Computed values

| Formula | Space group | Theory | Remark | Alloy formation enthalpy from the Cmcm parent compounds Hf3MnN and Hf3VN [meV atom⁻¹] |
|---|---|---|---|---|
| VMnHf6N2 | Amm2 | DFT (r2SCAN) | doubtful: the cell and its end members may not have kept one structure | -72.23 |